First-principles data

| compound | space group | case | functional | remark | result |
|---|---|---|---|---|---|
| Sb3Se4 | R-3m | neutral Sb vacancy (site 1 of 2), 49-atom cell | HSE06+D3(BJ) | - | density of states within about 0.4 eV of the Fermi level 0.268 states/eV per atom |
| PdAu2Sn4 | C2/m | - | PET-OMat-S (machine-learned potential) | - | formation energy -0.28 eV/atom |
| Ca5Mg4Y | P4/mmm | - | DFT (r2SCAN) | - | volume 32.7 Å³/atom |
| La2InGe | Amm2 | (110) surface, 9.4 Å film | hybrid DFT (HSE06) | - | calculated band gap 0.00 eV |
| (001)-oriented B19 VPt surface | Pmma | 9.5 Å thin film | BEEF-vdW | - | work function 5.24 eV |
| Ga4Al2BP7 | R3m | neutral Ga monovacancy (V_Ga) (site 3 of 4), 56-atom supercell | optB86b-vdW | doubtful | net spin moment of the cell 1.06 μB |
| (010)-oriented Mg2Cd2ZnS5 surface | Cm | 8.0 Å thin film | DFT (r2SCAN) | - | calculated smallest direct gap 2.943 eV |
| Rh5AuIn4 | P4/mmm | Rh-site Ag (Ag_Rh) (next to 8 In and 6 Rh), 1-in-20 replacement | DFT-PBEsol | - | substitution energy 1.07 eV |
| (100)-oriented Rh4Zn3Sb surface | I4/mmm | 10.8 Å thin film | MS0 | - | density of states within about 0.2 eV of the Fermi level 0.448 states/eV per atom |
| SrBi2HfSO5 | P1 | - | hybrid DFT (HSE06) | - | calculated band gap 3.28 eV |
| Pb8S3Se4Te | P4/mmm | - | DFT (r2SCAN) | - | calculated widest gap near the Fermi level 0.377 eV; calculated gap between filled and empty levels 0.377 eV |
| double perovskite Ba2UZnO6 | - | neutral U antisite on the Ba site (U_Ba), 40 atoms per supercell, pure elements as reference | hybrid DFT (HSE06) | doubtful: it includes the strain energy of another functional's geometry | formation energy -0.98 eV |
| Al12GeP7As2Sb2 | P1 | two solute atoms near each other | DFT-PBEsol | doubtful: the reference from which the result counts may be unsound | interaction energy of the pair (negative for attraction) -0.204 eV |
| Pd2Ge2SeS | P21 | - | DFT-PBEsol | - | energy of mixing from PdGeS and PdGeSe in the Pca21 structure 9.484 meV/atom |
| ZrNb5Au2 | P-4m2 | - | DFT (r2SCAN) | - | volume 18.2 Å³/atom |
| La4Pt3Au | Pmm2 | neutral La monovacancy (V_La) (next to 2 Au and 5 Pt), 32 atoms per supercell, pure elements as reference | OFR2 | doubtful: it includes the strain energy of another functional's geometry | formation energy 3.34 eV |